Calculated properties

* C12H13CdI2N5 (space group P-1, triclinic): r²SCAN+rVV10 principal EFG component Vzz at the Cd site 4.89 ×10²¹ V/m², η of the EFG at Cd 0.73
* wurtzite-stannite Cu2MgSiS4: DFT-r2SCAN principal EFG component Vzz at the Cu site -1.44 ×10²¹ V/m², η of the EFG at Cu 1, Cu NQCC (absolute value) 7.66 MHz, highest zero-field quadrupole resonance frequency of the Cu nuclei 4.42 MHz, principal EFG component Vzz at the Mg site 0.52 ×10²¹ V/m², η of the EFG at Mg 0.47
* Ca1 F6 Mg1 Mn1 (space group P-31c, trigonal): r²SCAN+U principal EFG component Vzz at the Ca site 2.90 ×10²¹ V/m², η of the EFG at Ca 0.00, Ca NQCC (absolute value) 2.86 MHz, highest zero-field quadrupole resonance frequency of the Ca nuclei 0.612 MHz, principal EFG component Vzz at the Mg site 0.36 ×10²¹ V/m², η of the EFG at Mg 0.00
* YSc2Pd4In (space group R-3m): DFT-r2SCAN principal EFG component Vzz at the In site 0.46 ×10²¹ V/m², η of the EFG at In 0.00, In NQCC (absolute value) 8.65 MHz, highest zero-field quadrupole resonance frequency of the In nuclei 1.44 MHz
* Ni2 Pd1 Sn4 (space group R-3m, rhombohedral): DFT-r2SCAN principal EFG component Vzz at the Ni site -1.26 ×10²¹ V/m², η of the EFG at Ni 0.00, Ni NQCC (absolute value) 4.92 MHz, highest zero-field quadrupole resonance frequency of the Ni nuclei 2.46 MHz, principal EFG component Vzz at the Pd site -9.19 ×10²¹ V/m², η of the EFG at Pd 0.00
* YHf2Zn6 (space group P6/mmm): DFT-r2SCAN principal EFG component Vzz at the Y site -1.83 ×10²¹ V/m², η of the EFG at Y 0.00, principal EFG component Vzz at the Hf site -27.4 ×10²¹ V/m², η of the EFG at Hf 0.00, Hf NQCC (absolute value) 2236 MHz, highest zero-field quadrupole resonance frequency of the Hf nuclei 479 MHz
* La14 Sn1 Y1 (space group P4/mmm, tetragonal): DFT-r2SCAN principal EFG component Vzz at the Sn site -0.90 ×10²¹ V/m², η of the EFG at Sn 0.00
* Au4 Br1 Cl3 (space group Cmm2, orthorhombic): r²SCAN+rVV10 principal EFG component Vzz at the Br site -41.1 ×10²¹ V/m², η of the EFG at Br 0.62, Br NQCC (absolute value) 307 MHz, highest zero-field quadrupole resonance frequency of the Br nuclei 163 MHz
* LaY2Ru (space group Pnma): DFT-r2SCAN principal EFG component Vzz at the Ru site 11.8 ×10²¹ V/m², η of the EFG at Ru 0.05, Ru NQCC (absolute value) 131 MHz, highest zero-field quadrupole resonance frequency of the Ru nuclei 39.4 MHz
* Al2 Gd2 O7 Sr1 (space group I4/mmm, tetragonal): DFT-r2SCAN principal EFG component Vzz at the Sr site 4.49 ×10²¹ V/m², η of the EFG at Sr 0.00, Sr NQCC (absolute value) 33.1 MHz, highest zero-field quadrupole resonance frequency of the Sr nuclei 5.52 MHz, principal EFG component Vzz at the Gd site -20.5 ×10²¹ V/m², η of the EFG at Gd 0.00
* Cu1 Er2 Ge4 O12 (space group P-1, triclinic): r²SCAN+U principal EFG component Vzz at the Cu site -15.2 ×10²¹ V/m², η of the EFG at Cu 0.01, Cu NQCC (absolute value) 81.1 MHz, highest zero-field quadrupole resonance frequency of the Cu nuclei 40.6 MHz
* In1 Sb3 Zr2 (space group P-4m2, tetragonal): DFT-r2SCAN principal EFG component Vzz at the Zr site 1.48 ×10²¹ V/m², η of the EFG at Zr 0.35, Zr NQCC (absolute value) 6.31 MHz, highest zero-field quadrupole resonance frequency of the Zr nuclei 1.85 MHz, principal EFG component Vzz at the In site -15.8 ×10²¹ V/m², η of the EFG at In 0.00
* Al6 Au1 Ni1 Y2 (space group P4mm, tetragonal): DFT-r2SCAN principal EFG component Vzz at the Ni site 1.25 ×10²¹ V/m², η of the EFG at Ni 0.00, Ni NQCC (absolute value) 4.88 MHz, highest zero-field quadrupole resonance frequency of the Ni nuclei 2.44 MHz
* NbPdB (space group Cmcm): DFT-r2SCAN principal EFG component Vzz at the Nb site -2.13 ×10²¹ V/m², η of the EFG at Nb 0.47, Nb NQCC (absolute value) 16.5 MHz, highest zero-field quadrupole resonance frequency of the Nb nuclei 2.70 MHz, principal EFG component Vzz at the Pd site -1.87 ×10²¹ V/m², η of the EFG at Pd 0.73
* Na1 O4 S1 Tl1 (space group P31c, trigonal): DFT-r2SCAN principal EFG component Vzz at the Na site 0.25 ×10²¹ V/m², η of the EFG at Na 0.00, Na NQCC (absolute value) 0.617 MHz, highest zero-field quadrupole resonance frequency of the Na nuclei 0.309 MHz, principal EFG component Vzz at the Tl site -8.96 ×10²¹ V/m², η of the EFG at Tl 0.00
* Ba2 In1 O6 Ru1 (space group Fm-3m, cubic): DFT-r2SCAN principal EFG component Vzz at the O site 9.71 ×10²¹ V/m², η of the EFG at O 0.00, O NQCC (absolute value) 6.01 MHz, highest zero-field quadrupole resonance frequency of the O nuclei 1.80 MHz